Calculated properties

triclinic HfPbGeSiO₈ (P1̄) was studied in HSE06@PBE, where its theoretical min. direct gap equals 2.856 eV.